Crystal  Space group  Case  Theory  Work function φ [eV]
L12 ScPt3  -  (211) surface plane  r2SCAN  4.53
α-Ta5Si3  I4/mcm  (411) surface  r2SCAN  4.12
HfCo2B2  I4/mmm  (112) surface, no spin  r2SCAN  4.69
CaPtGa4  Cmcm  (010) surface plane  r2SCAN+rVV10  4.36
TaV2C  Cmcm  (021) surface plane  r2SCAN  4.35
HoZrAl4  F-43m  (110) surface  r2SCAN  4.08
ordered Hf0.5Zr2Ti0.5Si2  P4/m  (121) surface plane  r2SCAN  3.78
Ti3Pd7  P4/mmm  (111) surface plane  r2SCAN  4.40
SrAu2Al5  Immm  (103) surface  r2SCAN  4.02
V5Ge3  I4/mcm  (321) surface plane  r2SCAN  4.21
Co4InGe6  I-42m  (100) surface, no spin  r2SCAN  4.51
Ti2CuN  Cmcm  (010) surface  r2SCAN  4.74